First-principles data

ωB97M-V without VV10//ωB97X-D3(BJ) predicts that gaseous CoF2(NH2) (name: amidodifluorocobalt) has a dipole moment of 3.72 D. optB88-vdW//rev-vdW-DF2 gives transfer of the CH₂C(CH)CH₂ ligand from adsorbed Ru(CH₂C(CH)CH₂) to the Ru(101̄1) surface, giving Ru* and CH₂C(CH)CH₂* (remark: the same calculation in rev-vdW-DF2 missed its lab check; the saddle is mainly another motion than the bond's breaking) an activation barrier from the adsorbed reactant of 0.85 eV. ωB97M-V without VV10//ωB97X-D3(BJ) predicts that gaseous Fe(CO)3(N2) (name: tricarbonyl(dinitrogen)iron) (remark: not checked against measurements) has a mean static electronic polarizability of 14.5 Å³. transition-state theory on optB88-vdW//r2SCAN+rVV10 predicts that the reaction O-H* + RuCpEt(CO)2 → O-RuEt(CO)2* + CpH (RuCpEt(CO)2 = dicarbonyl(cyclopentadienyl)(ethyl)ruthenium) on amorphous SiO₂ film surface with an areal OH density of 4.1/nm² (cell footprint 1.45 nm², gas pressure set to 10 Pa) (remark: r2SCAN+rVV10 missed its lab check on sticking probabilities; one patch of a glass that a learned potential made; the adsorbed and transition states count from slightly different forms of the surface; the reference surface relaxed to a lower form; the slab has a lower form; with estimated vibrations) has a log10 of the net rate per site in s⁻¹, ignoring competing reactions (150 °C) of -6.9, a log10 of the net rate per site in s⁻¹, ignoring competing reactions (250 °C) of -5.2, a log10 of the net rate per site in s⁻¹, ignoring competing reactions (350 °C) of -4.2 and a log10 of the net rate per site in s⁻¹, ignoring competing reactions (450 °C) of -3.4. HISS predicts that substitutional N on the O site in amorphous Ga-Zn-O (Ga:Zn = 2:1) (at the oxygen site bound to gallium at 1.83 and 1.94 Å and to zinc at 2.09 Å before defect formation) (remark: a learned potential made the glass; not checked against measurements, and a related check on crystals missed; a single hole may be bound too weakly; one site in one model; includes a lasting rearrangement of the glass) has a transition level below conduction band (+1/0) of 2.42 eV and a transition level above valence band (+1/0) of 1.83 eV. PBE0-D3(BJ) on r2SCAN+rVV10 geometries gives the reaction Hf-O + H2O → Hf-OH + H-O of one molecule with one Hf-O bond in HfAl₂O₅ (amorphous) (at one 3.89 Å bond picked for a low transition state and for a low product, with the attacked Hf bonded to 6 O, and the leaving O to 1 Al and 2 Hf at angles of 64°, 67° and 134° to the bond) (remark: the same calculation in r2SCAN+rVV10 missed its lab check on reaction energies; a learned potential made the glass; other bonds change too; the search is unsure in glasses with a metal; the molecule falls apart with next to no barrier; the attacked bond doesn't fully break; counted from a lower form of the glass) a reaction energy (from the free gas and the empty glass, negative if favourable) of -1.35 eV. rev-vdW-DF2 gives an ordered monolayer of the thiol C4H10S (R-SH → RS* + H*, R = butyl, H* on a surface anion) on bare rutile TiO2(110) (2.61 molecules/nm², 1 per cell) (remark: sensitive to the slab's thickness) a number of gauche bonds in the tails of 0 per cell, a mean number of bonds to the surface of 1 per molecule and a bond length from the molecule's S to the surface's Ti of 2.41 Å. ωB97X-D3(BJ) predicts that gaseous 2-C4F8⁻ (doublet, anion of: (E)-octafluoro-2-butene) (remark: the ion is twisted about the double bond) has a least positive Hirshfeld charge on one F atom of -0.15 e, a most positive Hirshfeld charge on one F atom of -0.10 e, a least positive Hirshfeld charge on one C atom of -0.15 e, a most positive Hirshfeld charge on one C atom of 0.16 e, a lowest Hirshfeld spin population on one F atom of 0.01 and a highest Hirshfeld spin population on one F atom of 0.08. harmonic transition-state theory on optB88-vdW//rev-vdW-DF2 predicts that the surface reaction CHC(ads) → CH(ads) + C(ads) on Si-terminated IrSi(011) (lattice constants b < a < c) (remark: the same calculation in rev-vdW-DF2 missed its lab check on barriers; the barrier may be too low, as DFT didn't follow the whole path) has a log10 of the forward rate constant in s⁻¹ (200 °C) of -11.4, a log10 of the forward rate constant in s⁻¹ (300 °C) of -7.0, a log10 of the forward rate constant in s⁻¹ (400 °C) of -4.0 and a log10 of the backward rate constant in s⁻¹ (300 °C, per site at unit coverages) of 6.1. transition-state theory on ωB97M-V//r2SCAN+rVV10 gives the reaction [C2H3O2]* + MoO2Cl2 → Cl* + [C2H3O2]MoO2Cl at a full inhibitor layer of acetic acid (bound by AcOH + OH* → C2H3O2* + H2O; 3.4 per nm²) on model native oxide of W: a-WO₃, 4.1 OH nm⁻² (cell footprint 1.46 nm², gas pressure set to 10 Pa) (remark: not checked against measurements; one patch of a glass that a learned potential made; with estimated vibrations) a log10 of the rate constant of the reaction from the adsorbed state in s⁻¹ (400 °C) of -1.4. r2SCAN + Boltzmann transport gives MAX-phase V₂GaC (remark: this method missed its lab check) a phonon-limited resistivity at 295 K (along a) of 17.5 μΩ cm, a phonon-limited resistivity at 295 K (along c) of 42.1 μΩ cm and a phonon-limited resistivity at 295 K (averaged over directions) of 21.7 μΩ cm. r2SCAN+rVV10 gives Sb on Ga's site in free-standing monolayer GaSe a most stable charge with Fermi level in mid gap of 0.00 e. r²SCAN gives the N_O-Si_Hf associate in monoclinic HfZrO₄ (hafnium zirconium oxide) (Pc) (ordered alloy, ground-state structure in each charge state) (remark: its two charges lie on unlike sites or axes; not checked against measurements) a transition level above valence band (+3/+2) of 1.20 eV, a pressure coefficient of the transition level's height above the valence band (+3/+2) of 25 meV/GPa and a pressure coefficient of the transition level's depth below the conduction band (+3/+2) of -12 meV/GPa. r2SCAN ΔSCF on r2SCAN+rVV10 geometries gives a C atom (bonded to 3 H and C) of intact adsorbed EtOH on clean (0001)-oriented α-Al₂O₃ surface (at a coverage of 0.73/nm²) (remark: not checked against measurements) a core-level C 1s binding-energy shift (relative to C bonded to 3 H and C in gaseous EtOH) of -0.21 eV, an initial-state part of the C 1s shift (relative to C bonded to 3 H and C in gaseous EtOH) of 0.73 eV and a final-state (screening) part of the C 1s shift (relative to C bonded to 3 H and C in gaseous EtOH) of -0.94 eV. HSE06 ΔSCF gives an O atom (bonded to 1 Si at 1.62 Å and 1 Hf at 1.98 Å with an angle of 139°; bonded to the added Hf; 2.4 Å into the amorphous SiO2 from the interface) at interstitial Hf (charge 0; 1.1 Å into the amorphous SiO2 from the interface) in a stack of (001)-oriented monoclinic HfO₂ on amorphous SiO₂ (remark: atoms' shifts narrowly missed their lab check; one small model of the interface; includes a wider rearrangement of the stack; atoms move off their sites) a core-level O 1s binding-energy shift (relative to the same atom without the defect) of -1.58 eV. PBE0-D3(BJ)//ωB97X-D3(BJ) gives gaseous GeF2(OH) (name: difluoro(hydroxo)germanium) (remark: not checked against measurements) a vertical ionization energy of 10.54 eV, an adiabatic ionization energy of 9.26 eV, a vertical electron affinity of 2.35 eV, an adiabatic electron affinity of 3.21 eV and an anion vertical detachment energy of 3.97 eV. PBE0-D3(BJ) predicts that the gas-phase reaction Al(C2H5)2(EtCp) → Al(C2H5)2(CH3) + cyclo[C(CH2)CHCHCHCH] (remark: the same calculation in ωB97M-V missed its lab check on main-group barriers; a bond opens before this saddle, over an unknown barrier) has an activation enthalpy at 298 K (one step) of 190.0 kJ/mol and an activation entropy at 298 K and 1 bar (one step) of -8 J/(mol K). RPBE on rescaled rev-vdW-DF2 geometries gives In in place of one Cu atom 3.6 Å below the Cu(100) surface (remark: the same calculation in rev-vdW-DF2 missed its lab check on pure metals) a substitution energy (In taken from gaseous InH3 minus 3/2 H2, Cu returned to solid Cu) of -1.36 eV and a segregation energy (from the like site 5.4 Å deep, negative if this site is favored) of 0.00 eV. PBE0-D3(BJ)/SMD//B3LYP-D4 predicts that Si–O scission in SiO₂ by F⁻(aq) with NH₄⁺(aq) (cluster model: SiF₃-OSiH₃) (1 M pre-complexed etchant, +3 explicit H2O, associative route) (remark: this method missed its lab check) has a Gibbs energy barrier at 25 °C (largest rise from the reactants or any minimum reached first) of 34.9 kJ/mol and a log10 of the Eyring rate per bond in s⁻¹ (25 °C, 1 mol/L of preassociated etchant) of 6.7. LAK on r2SCAN geometries gives an O atom (neighbours Zn at 2.12 Å (which has 5 O), In at 2.14 Å (6 O), In at 2.23 Å (4 O), In at 2.25 Å (6 O); 3.32 Å from the defect) at an O vacancy (charge +1; the missing O was bonded to 2 In, 1 Ga and 1 Zn; nearest metals In at 1.7 Å, In at 1.9 Å, Ga at 2.2 Å, Zn at 3.0 Å and Ga at 3.4 Å) in non-crystalline In–Ga–Zn oxide with [In]:[Ga]:[Zn] = 3:1:2 (remark: a learned potential made the glass; it may ionize in a larger cell; this form is never the stable one in HSE06) a net s spin on the atom (in its PAW sphere) of 0.005 electrons and a net p spin on the atom (in its PAW sphere) of 0.047 electrons. LC-ωPBE-D3(BJ)/SMD//B3LYP-D4 predicts that the Si–O bond-breaking reaction in HF-assisted aqueous hydrolysis of a low-k organosilicate, modeled by the Si(CH₃)(OH)₂-OSiH₃ cluster (reactants plus 3 explicit H2O, etchant conc. 1 M, direct non-adduct route) (remark: this method missed its lab check) has a Gibbs energy of the reactant complex relative to the separated reactants (25 °C) of 20.0 kJ/mol, a Gibbs energy of the transition state relative to the separated reactants (Si-O forms, Si-O breaks and 5 H transfers, 25 °C) of 94.3 kJ/mol and a Gibbs energy of the product complex relative to the separated reactants (25 °C) of 43.0 kJ/mol. HSE predicts that the V_Ga-V_O associate in beta-Ga₂O₃ (C2/m) (charge 0, spin 1/2, on the Ga site with 4 O at a mean 1.84 Å and the O site with 3 Ga at a mean 1.91 Å, about Cs symmetry, nucleus: O with 4 Ga at 1.89 to 2.14 Å, 2.71 Å from the atom with the most spin, mean of 2 alike) has a principal ¹⁷O hyperfine value (smallest in size) of -1.02 MHz, a principal ¹⁷O hyperfine value (middle in size) of -1.12 MHz, a principal ¹⁷O hyperfine value (largest in size) of -13.7 MHz and a core-polarization part of the isotropic ¹⁷O hyperfine coupling of 3.17 MHz. LAK on r2SCAN geometries gives an O atom (bonded to 2 Ga and 1 Zn; 3.57 Å from the defect) at interstitial H (charge +1; as a hydroxyl; nearest metals Zn at 2.4 Å, Zn at 2.5 Å, In at 2.6 Å, Ga at 2.9 Å and In at 3.0 Å) in amorphous InGaZnO₄ cooled from the melt at 3 K/ps (remark: such values missed their lab check; a learned potential made the glass; includes a lasting rearrangement of the glass) a quadrupole coupling C_Q of ¹⁷O of 3.81 MHz. r²SCAN predicts that an O atom (bonded to 2 Ga and 1 Zn; 3.85 Å from the defect) at interstitial H (charge -1; as H on metal; nearest metals In at 1.9 Å, In at 2.0 Å, Ga at 2.6 Å, Ga at 3.1 Å and In at 3.1 Å) in non-crystalline In–Ga–Zn oxide with [In]:[Ga]:[Zn] = 2:2:1 (remark: not checked against measurements; a learned potential made the glass; usually not the lowest form at this charge; without the cell's charged background, about 0.2 eV higher per unit of positive charge; with the core hole its sign may differ) has an initial-state O 1s binding-energy shift (relative to its element's mean in the defect-free film) of 0.26 eV and an initial-state O 1s binding-energy shift (relative to the same atom without the defect) of -0.02 eV. ωB97M-V/SMD//B3LYP-D4 gives the cleavage of the Ge–O bond by HF in water for the Ge(OH)F₂-OGe(OH)₃ cluster model of GeO₂ (associative pathway, 3 additional explicit waters, etchant concentration 1 mol/L) (remark: this method missed its lab check) a Gibbs energy barrier at 25 °C (largest rise from the reactants or any minimum reached first, even off the path) of 42.7 kJ/mol and a log10 of the Eyring rate per bond in s⁻¹ (25 °C, 1 mol/L of etchant) of 5.3. r²SCAN gives the hcp Ru(0001) / 7.1 N atoms per nm² / fcc Rh(111) junction (layers bottom-up, max. strain 0.3%, close-packed directions parallel) (remark: an idealized interface) a mean Bader charge of the interlayer's N atoms of -0.91 e, a shortest N-Ru distance of 1.90 Å and a shortest N-Rh distance of 1.88 Å. rev-vdW-DF2 gives WO(OH)Cl2 adsorbed on W(110) (remark: some starts fell apart, so it may be short-lived) a net Bader charge on the adsorbate of -1.13 e, a work function change on adsorption (one adsorbate per 1.14 nm²) of 0.00 eV and a highest harmonic wavenumber of the adsorbate of 3670 cm-1. rev-vdW-DF2 predicts that GeCl₄ adsorbed on the clean Ir(111) surface (coverage 0.98 per nm², reacted: split into GeCl3 (on Ir) and Cl (on Ir), 1 Ge-Cl bond opened) (remark: the same calculation in r2SCAN+rVV10 missed its lab check; other products may be lower) has a reactive adsorption energy from the gas (negative if exothermic) of -2.53 eV. HSE gives a P_N center in wurtzite AlN (charge +1, spin 1/2, about C3v symmetry, nucleus: Al with 3 N at 1.85 to 1.88 Å and 1 P at 2.22 Å, 2.22 Å from the atom with the most spin, mean of 3 alike) (remark: the isotropic part lacks core polarization) a principal ²⁷Al hyperfine value (smallest in size) of -9.15 MHz, a principal ²⁷Al hyperfine value (middle in size) of -13.7 MHz and a principal ²⁷Al hyperfine value (largest in size) of -14.0 MHz. RPBE//r2SCAN+rVV10 predicts that an inhibitor layer of bis(dimethylamino)dimethylsilane (bound by SiMe2(NMe2)2 → SiC4H12N* + C2H6N*) on bare C54-TiSi2(001) (1.57 nm² cell) (remark: r2SCAN+rVV10 missed its lab check on layers' densities and losses; the slab has a lower form) has a saturation coverage (until sites run out or further molecules gain over 0.6 eV less than the first) of 1.3 molecules per nm². rev-vdW-DF2 gives the reaction Rh(hfac)(CO)2(g) + 7 H2O(g) → Rh(s) + CF3CHO(g) + 5 CO2(g) + 11/2 H2(g) + 3 HF(g) (hfac: hexafluoroacetylacetonate) (remark: this method missed its lab check, putting depositions too far uphill) an electronic reaction energy of 0.62 eV, a reaction free energy with each gas at 1 bar (200 °C) of -4.36 eV, a reaction free energy with each gas at 1 bar (300 °C) of -5.16 eV and a reaction free energy with each gas at 1 bar (400 °C) of -5.98 eV. scalar-relativistic MP2 predicts that a pair of neutral Pd and Xe atoms in vacuum (zero of energy at infinitely separated atoms, lowest electronic state obtained) (remark: not checked against measurements) has an interaction energy (1.6 Å apart) of 18.42 eV, an interaction energy (1.8 Å apart) of 6.680 eV, an interaction energy (2 Å apart) of 1.778 eV, an interaction energy (2.2 Å apart) of -0.061 eV and an interaction energy (2.4 Å apart) of -0.586 eV.